Calculated properties

A sheet of WMoO6 [Pmn21] (number of layers: 1) was studied in DFT-LDA (remark: doubtful), where its electron affinity equals 7.37 eV.